Computed values

r2SCAN+rVV10 gives perovskite SrZrO<sub>3</sub>:Al,Ta (1 Al_Zr + 1 Ta_Zr per 8 f.u.) (stress-free P-1 cell, most stable atomic arrangement found) (remark: not checked against measurements) an average Al–ligand bond length of 1.963 angstrom, a shortest Al bond length of 1.931 angstrom, an effective coordination number (ECoN) of Al of 5.8, a largest deviation of Al from its ideal lattice site of 0.00 angstrom and a largest deviation of O from its ideal lattice site of 0.54 angstrom.